Calculated properties

indium zinc oxide (amorphous, 2 In per 1 Zn), In atom (bonded to 5 O; 3.74 Å from the defect) at an O vacancy holding two H (charge 0; as two H on metals; the missing O was bonded to 1 In and 2 Zn; nearest metals Zn at 2.0 Å, In at 2.1 Å, Zn at 2.3 Å, In at 3.4 Å and In at 3.4 Å) | r²SCAN (remark: such values missed their lab check, which had only other elements; a learned potential made the glass) | ¹¹⁵In NMR quadrupolar coupling parameter C_Q: -253 MHz | quadrupole asymmetry parameter η: 0.18
amorphous In-Zn oxide (In:Zn = 5:1), In atom (bonded to 5 O at 2.07 to 2.28 Å) (the higher in coupling of 2 such), defect-free, quenched sample 6 | r²SCAN (remark: such values missed their lab check, which had only other elements; a learned potential made the glass) | ¹¹⁵In NMR quadrupolar coupling parameter C_Q: -125 MHz | quadrupole asymmetry parameter η: 0.59
indium gallium oxide (amorphous, 2 In per 1 Ga), In atom (bonded to 5 O and 1 H; to 6 O without the defect; 2.03 Å from the defect) at an O vacancy holding one H (charge +1; as H on metal; the missing O was bonded to 2 In and 1 Ga; nearest metals Ga at 1.9 Å, In at 2.1 Å, In at 2.4 Å, Ga at 3.0 Å and In at 3.1 Å) | r²SCAN (remark: such values missed their lab check, which had only other elements; a learned potential made the glass) | ¹¹⁵In NMR quadrupolar coupling parameter C_Q: 182 MHz | quadrupole asymmetry parameter η: 0.68
non-crystalline In–Ga–Zn oxide with [In]:[Ga]:[Zn] = 10:1:1, In atom (bonded to 5 O; to 6 O without the defect; 2.39 Å from the defect) at an O vacancy (charge +2; the missing O was bonded to 4 In; nearest metals In at 2.1 Å, In at 2.4 Å, In at 2.4 Å, In at 2.7 Å and In at 3.6 Å) | HSE06 on r2SCAN geometries (remark: such values missed their lab check, which had only other elements; a learned potential made the glass) | ¹¹⁵In NMR quadrupolar coupling parameter C_Q: -199 MHz